## AlIn<sub>2</sub> (space group No. 123)
SOGGA results
computed band gap: 0.00 eV

## BrCs<sub>2</sub>INa<sub>2</sub>Se (space group No. 107)
PBEsol0 results
computed band gap: 3.82 eV

## Al<sub>4</sub>As<sub>4</sub>GaSb (space group No. 119)
HISS results
computed band gap: 1.96 eV

## lanthanum phosphate (LaPO<sub>4</sub>) (space group No. 88)
hybrid DFT (HSE06) results
computed band gap: 6.83 eV
observed: LaPO4 (P21/c): band gap 8.7 eV